With r2SCAN+rVV10 with PBEsol's Born charges and ε∞, we obtain for a rutile cell of 8 TiO2 formula units with 2 Ti replaced with Y and 1 O atom removed (lowest arrangement found, (110) film clamped to the lattice of SnO2, space group Imm2, the ideal rutile cell's axes a ≤ b, single domain at 0 K and fixed strain) (remark: this method missed its lab check; for one orientation of the dopants; undoped rutile TiO2 comes out much too soft) a ⟨ε_s⟩ of 43.5, an out-of-plane ε(0) of 13.8, a total (electronic + ionic) dielectric constant along a of 34.5, a b-axis static dielectric constant of 34.5 and a static dielectric tensor component ε_cc of 61.5.